{"compound": "AlSiP", "space_group": "#160", "method": "Boltzmann equation in r²SCAN", "share of the lattice thermal conductivity that is tunnelling between modes at 300 K by the Boltzmann equation in r2SCAN [%]": 0.00, "ratio of the best direction's lattice thermal conductivity to the worst's at 300 K by the Boltzmann equation in r2SCAN": 1.31, "lattice thermal conductivity in its worst direction at 300 K by the Boltzmann equation in r2SCAN [W/(m K)]": 68.84, "mean width of the phonons, as a share of their frequency, at 300 K by the Boltzmann equation in r2SCAN [%]": 0.30, "mean lattice thermal conductivity at 300 K by the Boltzmann equation in r2SCAN [W/(m K)]": 82.89, "mean lattice thermal conductivity in r2SCAN at 300 K in grains of 20 nm [W/(m K)]": 12.0}
{"compound": "RhYGe2", "space_group": "#71", "method": "r²SCAN, for the best-conducting or the mean polarisation", "remark": "above a zero of ε1 at 1.33 eV that is too damped to count", "energy of the lowest plasmon for the best-conducting or the mean polarisation [eV]": 17.12}